Formula; Symmetry; Case; Functional; Remark; Result; experiment
Ag3PTe4; No. 31; -; HSE03; -; computed band gap E_g 0.59 eV; -
(10-10)-oriented ScCuIn surface; No. 189; slab thickness = 19.0 Å; r²SCAN+SOC; doubtful; mean density of states in a window of roughly ±0.2 eV centred on E_F 0.464 states/eV per atom; -
Mn6CN2; No. 162; -; HSE06 hybrid DFT; -; "mean density of states in a window of roughly ±0.4 eV centred on E_F 0.363 states/eV per atom; spin polarization near E_F -28.71 %; largest atomic spin magnetic moment 3.082 Bohr magnetons"; -
(110)-oriented AgCl surface; No. 136; slab thickness = 12.5 Å; OFR2; doubtful: the cells may differ in a second way, such as a distortion that only some of them made, so their differences needn't come from the stated change; E_vac − E_CBM 4.63 eV; AgCl (Fm-3m): electron affinity 3 eV
Pt4Cu; No. 87; -; HSE06 hybrid DFT; -; mean density of states in a window of roughly ±0.2 eV centred on E_F 0.789 states/eV per atom; -
ZnMoO4; P2/c; (110) surface, 7.2 Å film; PET-OMAD-S (machine-learned potential); -; E_surf 0.63 J/m^2; -
MgCdZn6O8; No. 6; point defect S_O (site 5 of 8), 1/16 substitution; HSE06 hybrid DFT; -; ΔE_sub 1.75 eV; -
Fe5Si3; P63/mcm; Sb substituting for Fe (15-fold site), 1 in 20; SCAN+rVV10; doubtful: it includes the strain energy of another functional's geometry; ΔE_sub 2.92 eV; -